Simulation summary

Within optB88-vdW//rev-vdW-DF2, adsorbed CCO on Mo(321) with preadsorbed O at 18.9 atoms/nm² (1.11 nm² surface supercell) (remark: the same calculation in rev-vdW-DF2 missed its lab check on clean surfaces; the surface itself rearranges; the layer rearranges into a lower form than its reference; an adsorbed state may be short-lived; may include a further rebuilding of the surface) is found to have a ΔE_f (vs. CH₄(g), H₂O(g), H₂(g)) of 4.74 eV and a weakening of adsorption relative to the clean surface (positive if weaker) of 3.24 eV. Within r²SCAN, interstitial O atom in the vicinity of the a-La₂O₃/a-SiO₂ interface (2.0 Å into the amorphous SiO2 from interface 1, bonded to 1 La + 1 O + 1 Si at charge 0, bonded to 2 Si at charge -2, Fermi level at the VBM of amorphous La2O3, against O2 molecules) (remark: one site in one model; includes a wider rearrangement of the stack; not checked against measurements) is found to have a defect formation energy in charge state -2 of 1.58 eV. Within rev-vdW-DF2, SiH₃SiH₂ on Co/Si-terminated CoSi(100) with 3.4 preadsorbed CO per nm² (1.17 nm² surface supercell) (remark: this method missed its lab check on clean surfaces) is found to have a formation energy relative to SiH₄(g) and H₂(g) of -2.54 eV and a weakening of adsorption relative to the clean surface (positive if weaker) of -0.11 eV. Al(CH2CHCH2)Cl adsorbed on Al-terminated NiAl(100) was studied in rev-vdW-DF2 (remark: this method missed its lab check), where its formation energy w.r.t. Al(s) + CH₄(g) + HCl(g) + H₂(g) equals -0.17 eV. Within HISS, V_O defect in the interface region of HfO₂ on Ge(001) (3.4 Å into the amorphous HfO2 from interface 1, the upper (001) face of Ge against HfO2, at a site bonded to 3 Hf, Fermi level at the VBM of Ge, against O2 molecules) (remark: one site in one model; includes a wider rearrangement of the stack; the defect moves or rebonds away from this site; not checked against measurements) is found to have a defect formation energy in charge state 0 of 3.04 eV. Within rev-vdW-DF2, Al(dmap) adsorbed on Al/Cu-terminated η2-CuAl(001) (axes b < c < a) (dmap: 1-dimethylamino-2-propoxide) (remark: this method missed its lab check) is found to have a formation energy E_f with respect to solid aluminum and gaseous CH₄, H₂O, NH₃ and H₂ of 2.02 eV. Within HISS, interstitial Cu near the interface of amorphous Al2O3 on amorphous InGaZn4O7 (1.8 Å into the amorphous Al2O3 from interface 1, bonded to 4 O at charge +3, bonded to 4 O at charge +1, Fermi level at the VBM of amorphous InGaZn4O7, against fcc Cu) (remark: one site in one model; a hybrid's energy for a metal is a doubtful reference; not checked against measurements) is found to have a defect formation energy in charge state +1 of -1.99 eV. an interstitial H atom near the interface of a Si₂N₂O layer on Si(001) (0.1 Å into a-Si₂N₂O from interface 2, 1 N neighbours at q = +1, 1 Si neighbours at q = -1, E_F = E_VBM(Si), vs. H₂ molecules) was studied in HSE (remark: one site in one model; its depth differs with its charge; not checked against measurements), where its defect formation energy in charge state +1 equals -0.33 eV and its defect formation energy in charge state -1 equals 1.63 eV. interstitial O near the interface of orthorhombic Hf0.5Zr0.5O2(100) on amorphous Al2O3 (4.4 Å into the amorphous Al2O3 from interface 1, bonded to 3 Al at charge 0, bonded to 3 Al at charge -2, Fermi level at the VBM of orthorhombic Hf0.5Zr0.5O2, against O2 molecules) was studied in r²SCAN (remark: one site in one model; not converged with the cell's size; its depth differs with its charge; not checked against measurements), where its defect formation energy in charge state -2 equals 4.12 eV. Within optB88-vdW//rev-vdW-DF2, NH₂NH on Ru(101̄5) with preadsorbed ethylbenzene (1.8 molecules/nm²) (1.69 nm² cell, PhEt: ethylbenzene) (remark: the same calculation in rev-vdW-DF2 missed its lab check on clean surfaces) is found to have a formation energy relative to NH₃(g) and H₂(g) of 0.31 eV. Rh(C2H4)2Cp adsorbed on Rh(111) precovered with 7.6 CO per nm² (1.57 nm² surface supercell) was studied in optB88-vdW//rev-vdW-DF2 (remark: the same calculation in rev-vdW-DF2 missed its lab check on clean surfaces), where its formation energy (against Rh(C2H4)2Cp(g)) equals -2.16 eV and its weakening of adsorption relative to the clean surface (positive if weaker) equals -0.78 eV. SiHI2 adsorbed on Ni/Si-terminated NiSi(111) precovered with 1.9 dmap per nm² (1.54 nm² cell, dmap: 1-dimethylamino-2-propoxide) was studied in RPBE//rev-vdW-DF2 (remark: the same calculation in rev-vdW-DF2 missed its lab check on clean surfaces; the layer has a lower arrangement that the search missed), where its ΔE_f (vs. HI(g), SiH₄(g), H₂(g)) equals -0.87 eV. SiH₃ adsorbed on the F-precovered (16.9 nm⁻²), Si-terminated (112) surface of tetragonal MoSi₂ (1.24 nm² surface supercell) was studied in r2SCAN+rVV10//rev-vdW-DF2 (remark: the same calculation in rev-vdW-DF2 missed its lab check on clean surfaces; the surface itself rearranges; the layer rearranges into a higher form than its reference, and a lower one may exist; the layer has a lower arrangement that the search missed; may include a further rebuilding of the surface), where its formation energy relative to SiH₄(g) and H₂(g) equals 0.28 eV and its weakening of adsorption relative to the clean surface (positive if weaker) equals 1.13 eV. Within r2SCAN+rVV10//rev-vdW-DF2, C* on Ir(111) with 9.7 pre-adsorbed O* per nm² (1.03 nm² surface supercell) (remark: the same calculation in rev-vdW-DF2 missed its lab check on clean surfaces; the layer rearranges into a higher form than its reference, and a lower one may exist; the search may have missed a lower arrangement of the layer) is found to have a formation energy relative to CH₄(g) and H₂(g) of 3.16 eV and a weakening of adsorption relative to the clean surface (positive if weaker) of 1.75 eV. CH₃CCHC adsorbed on θ-CuAl₂(101) (Al/Cu-terminated) was studied in r2SCAN+rVV10//rev-vdW-DF2 (remark: the same calculation in rev-vdW-DF2 missed its lab check), where its formation energy relative to CH₄(g) and H₂(g) equals 5.09 eV. Within rev-vdW-DF2, SiH₂ adsorbed on the Si-terminated Mo₃Si(110) surface pre-covered by 4.4 Cl nm⁻² (1.35 nm² surface supercell) (remark: this method missed its lab check on clean surfaces) is found to have a formation energy relative to SiH₄(g) and H₂(g) of -1.21 eV and a weakening of adsorption relative to the clean surface (positive if weaker) of -0.21 eV.